r²SCAN+U predicts that triclinic calcium chromium americium oxide (CaCrAmO4) (P-1, triclinic) has an effective mass of holes in a direction inclined at 3° to [1−10] of 20 m_0 and an effective mass of holes in a direction inclined at 7° to [110] of 35 m_0.

r2SCAN predicts that orthorhombic uranium vanadium selenide (UVSe3) (Pnma, orthorhombic) has a hole effective mass along [001] of 2.0 m_0, a hole effective mass along [100] of 2.0 m_0 and a m_h* along b of 2.2 m_0.

r2SCAN predicts that monoclinic BiMgS2Br (C2/m, monoclinic) has a m_h* along b of 1.4 m_0, a hole effective mass along [100] of 1.7 m_0 and an effective hole mass along the ab-plane normal of 2.3 m_0.

r²SCAN+U+rVV10 predicts that FeC4O4·2H2O (R-3) has an effective hole mass parallel to the ab plane of 2.3 m_0 and a hole effective mass along [001] of 2.4 m_0.

r²SCAN+rVV10 predicts that Rb2LiTiSb2 (Ibam) has a hole effective mass along [001] of 9.1 m_0 and a m_h* along b of 14 m_0.

r²SCAN+rVV10 predicts that CsEuSiS4 (P212121) has a m_h* along b of 0.55 m_0 and a hole effective mass along [100] of 25 m_0.

r2SCAN predicts that trigonal ZnHfTeO6 (P-31c, trigonal) has an effective hole mass parallel to the ab plane of 8.3 m_0 and a hole effective mass along [001] of 2.5 m_0.

r2SCAN gives monoclinic gadolinium gallium oxide (Gd4Ga2O9) (P2_1/c, monoclinic) a m_h at 15° to the (100) plane normal of 1.4 m_0, an effective mass of holes at 15° to the c-axis of 8.8 m_0 and a m_h* along b of 9.0 m_0.

r2SCAN gives rhombohedral Ag8SeCl6 (R-3, rhombohedral) an effective hole mass parallel to the ab plane of 2.4 m_0 and a hole effective mass along [001] of 2.3 m_0.

r²SCAN+U predicts that monoclinic actinium scandium vanadium oxide (Ac2ScVO6) (P2_1/c, monoclinic) has a valence-band hole effective mass at an angle of 4° to the reciprocal axis c* of 12 m_0, an effective mass of holes at 4° to the a-axis of 17 m_0 and a m_h* along b of 20 m_0.

r2SCAN gives rhombohedral Sr2CuO2F (R-3m, rhombohedral) an effective hole mass parallel to the ab plane of 13 m_0.

r²SCAN+U gives orthorhombic thallium zinc vanadium fluoride (TlZnVF6) (Imma, orthorhombic) a hole effective mass along [001] of 39 m_0.

r²SCAN+U gives orthorhombic ZnMnGeO4 (Pnma, orthorhombic) a m_h* along b of 14 m_0, a hole effective mass along [001] of 24 m_0 and a hole effective mass along [100] of 31 m_0.

r²SCAN+U predicts that tetragonal barium chromium hafnium oxide (Ba2CrHfO6) (I4/mmm, tetragonal) has an effective hole mass parallel to the ab plane of 3.9 m_0 and a hole effective mass along [001] of 2.0 m_0.

r2SCAN gives trigonal chromium sulfide (Cr2S3) (P-3, trigonal) an effective hole mass parallel to the ab plane of 2.0 m_0 and a hole effective mass along [001] of 1.2 m_0.

r²SCAN+rVV10 gives triclinic C8H22N8NiO10 (P-1, triclinic) an effective mass of holes in a direction inclined at 5° to [1−10] of 45 m_0.

r2SCAN predicts that SiO2 (P21/c) has a valence-band hole effective mass at an angle of 7° to the reciprocal axis c* of 8.4 m_0, a m_h* along b of 14 m_0 and an effective mass of holes at 7° to the a-axis of 35 m_0.

r2SCAN predicts that monoclinic sodium barium plutonium oxide (NaBa3Pu2O9) (Cm, monoclinic) has a m_h* along b of 11 m_0 and an effective mass of holes in a direction inclined at 21° to [101] of 42 m_0.

r²SCAN+rVV10 gives CsPrTiSe4 (P21/m) a m_h* along b of 0.42 m_0, an effective mass of holes at 4° to the a-axis of 1.8 m_0 and a valence-band hole effective mass at an angle of 4° to the reciprocal axis c* of 7.5 m_0.

r²SCAN+U predicts that tetragonal strontium calcium manganese oxide (SrCa3Mn2O8) (P4mm, tetragonal) has an effective hole mass parallel to the ab plane of 2.9 m_0 and a hole effective mass along [001] of 1.0 m_0.

r²SCAN+U predicts that triclinic Sr2CoTeO6 (P-1, triclinic) has an effective mass of holes in a direction inclined at 18° to [1−10] of 2.5 m_0, a valence-band hole effective mass at an angle of 23° to the reciprocal axis c* of 3.6 m_0 and an effective mass of holes in a direction inclined at 17° to [11−1] of 4.9 m_0.

r²SCAN+rVV10 predicts that orthorhombic C10H10N4 (P2_12_12, orthorhombic) has a m_h* along b of 0.90 m_0, a hole effective mass along [100] of 3.0 m_0 and a hole effective mass along [001] of 7.0 m_0.

r2SCAN predicts that tetragonal rubidium potassium hydride (RbK3H4) (I4/mmm, tetragonal) has an effective hole mass parallel to the ab plane of 1.6 m_0 and a hole effective mass along [001] of 2.2 m_0.

r2SCAN predicts that trigonal Ac2AsH2Cl (P-3m1, trigonal) has an effective hole mass parallel to the ab plane of 0.41 m_0 and a hole effective mass along [001] of 12 m_0.

r2SCAN predicts that TlAgAu2F8 (I-4) has an effective hole mass parallel to the ab plane of 2.6 m_0 and a hole effective mass along [001] of 43 m_0.

r²SCAN+rVV10 gives monoclinic Cs2ThBr4F2 (C2/m, monoclinic) an effective mass of holes in a direction inclined at 21° to [101] of 0.87 m_0, an effective mass of holes in a direction inclined at 17° to [10−1] of 6.2 m_0 and a m_h* along b of 7.5 m_0.

r²SCAN+U gives tetragonal magnesium indium chromium oxide (MgInCrO4) (P4_122, tetragonal) an effective hole mass parallel to the ab plane of 16 m_0 and a hole effective mass along [001] of 18 m_0.

r2SCAN gives tetragonal lithium cadmium gallium sulfide (LiCd2GaS4) (I-42m, tetragonal) an effective hole mass parallel to the ab plane of 1.1 m_0 and a hole effective mass along [001] of 1.1 m_0.

r2SCAN predicts that orthorhombic LaScO2Te (Cmcm, orthorhombic) has a hole effective mass along [100] of 0.37 m_0, a hole effective mass along [001] of 0.39 m_0 and a m_h* along b of 2.7 m_0.

r²SCAN+rVV10 predicts that trigonal rubidium tin arsenide (RbSnAs) (P3m1, trigonal) has an effective hole mass parallel to the ab plane of 1.3 m_0 and a hole effective mass along [001] of 0.16 m_0.

r²SCAN+rVV10 predicts that Rb2CdCl3F (Immm) has a m_h* along b of 0.63 m_0, a hole effective mass along [100] of 8.4 m_0 and a hole effective mass along [001] of 35 m_0.

r²SCAN+U gives monoclinic NiGa2TeO6 (C2/c, monoclinic) a m_h at 14° to the (100) plane normal of 2.0 m_0, a m_h* along b of 5.5 m_0 and an effective mass of holes at 14° to the c-axis of 8.4 m_0.